Calculated properties

At the PBE+D3(BJ) level, a neutral missing W atom (next to 1 S and 5 Se) in WSSe (Cm, #8) (24-atom supercell) shows a theoretical gap between filled and empty levels of 0.000 eV. According to LDA, GeSb2SeTe3 (R3m, #160) (remark: doubtful: the gap is so narrow that the bands may be inverted) has a mean electron mass of 0.12 electron masses. According to r2SCAN+rVV10, a 2D form of V2MoO8 (Cm, #8) (thickness 1 layer) has a hole mass (harmonic mean over directions) of 5.827 m_e. According to HSE06, a (11-20) slab of HgCdSTe (P3m1, #156) (4.4 Å thick film) has a theoretical smallest direct gap of 2.658 eV. At the PBEsol level, a (001) slab of rock salt calcium telluride (Fm-3m, #225) (9.4 Å thick film) shows a surface energy of 0.4 J/m². At the PBEsol level, a Mn dopant on a vanadium site in Be2TaVB2 (P-6m2, #187) (1/4 substitution) shows a lattice constant a of 3.204 Å, a lattice constant c of 6.103 Å, a mean distance from the doped site to its 12 nearest neighbours of 2.332 Å and a change in volume per atom of -0.750 %. At the PBE level, a (0001) slab of beta-silicon nitride (P63/m, #176) (5.9 Å thick film) shows a surface energy of 2.5 J/m². Experimentally, Si3N4 (phase not stated) has a mean surface energy of 1.8 J/m² (powder, clean, not oxidised). According to PBE+D3(BJ), a sheet of ZrTiBr2 (P3m1) (2 layers) has a cleavage energy of 0.4 J/m². According to PET-MAD-S 1.6+D3(BJ) (machine-learned potential), a 2D form of ordered GaSe0.5S0.5 (P3m1, #156) (3-layer) has a cleavage energy of 0.3 J/m². At the PBE level, a (010) slab of Ga3AlAs2Bi2 (Cm, #8) (6.5 Å thick film) shows an electron affinity of 4.5 eV. According to r2SCAN, Mg4Cd3O7 (C2/m, #12) has a density of 5.852 g/cm³, a mean distance to the nearest neighbour of 2.114 Å, a lattice constant a of 9.970 Å, a lattice constant b of 4.476 Å, a lattice constant c of 7.022 Å and a β of the conventional cell of 98.28 °. According to PBEsol, a (110) slab of Nb2Cr2CN (P4mm, #99) (4.3 Å thick film) (remark: doubtful) has a work function of 4.0 eV. At the PBE level, a (11-20) slab of BaAlSiH (P3m1, #156) (6.5 Å thick film) shows a theoretical band gap of 0.0 eV. At the r2SCAN+D3(BJ)-ATM level, Hf3TaNb2N6 (P3m1, #156) shows a density of states within about 0.4 eV of the Fermi level of 0.287 states/eV per atom. According to PBEsol, the (111) surface of Co (Fm-3m) (12.0 Å film) has a mean distance to the nearest neighbour of 2.410 Å, a distance between the film's outermost nuclei of 9.940 Å and a shortest distance between two atoms of 2.400 Å. At the MACE-MPA-0 (machine-learned potential) level, a neutral N interstitial in Cu (Fm-3m) (27-atom cell, from the pure elements) shows a defect formation energy of 2.0 eV. At the PBE level, a (001) slab of indium (I4/mmm, #139) (4.3 Å thick film) (remark: doubtful: it includes the strain energy of another functional's geometry) shows a surface energy of 0.4 J/m². Experimentally, In (I4/mmm) has a mean surface energy of 0.674 J/m² (high temperature, near melting point). According to PBEsol, Au4Al5Ga3 (P-43m) has a volume of 18 Å³ per atom. At the PBEsol level, a P dopant on an O site in stishovite (silicon dioxide) (P42/mnm, #136) (1/16 substitution) shows a net spin moment of the cell of 0.999 μB and a largest spin moment on one atom of 0.399 μB. At the r2SCANh level, cubic cesium iodide shows a theoretical widest gap near the Fermi level of 4.918 eV and a theoretical gap between filled and empty levels of 4.918 eV. Experimentally, it has a band gap of 6.4 eV (B2 (CsCl type), at zero pressure). At the SCAN level, Zr2MoWTe16 (I422) shows a density of states within about 0.4 eV of the Fermi level of 0.301 states/eV per atom. According to PBEsol, a Ni dopant on an Ir site in IrCuAl4 (I422, #97) (1/4 substitution) has a substitution energy of 0.6 eV. According to PBEsol, the (100) surface of SiC (Ama2) (4.3 Å film) has a surface energy of 0.7 J/m². When SiC (phase not stated) is measured, the mean surface energy is 2.8 J/m² (ceramic). According to PBEsol, a (001) slab of MnAu2 (I4/mmm, #139) (12.9 Å thick film) has a mean distance to the nearest neighbour of 2.739 Å, a distance between the film's outermost nuclei of 11.37 Å and a shortest distance between two atoms of 2.730 Å.